{"formula": "SnSiO₄", "sg": "Cmmm, no. 65", "case": "(010) surface, 9.8 Å film", "xc": "HSE06@PBE", "calculated E_gap [eV]": 2.86}
{"formula": "1T-PtSSe", "case": "atomically thin sheet, 3 layers", "xc": "DFT-LDA", "remark": "doubtful", "vacuum work function [eV]": 4.72}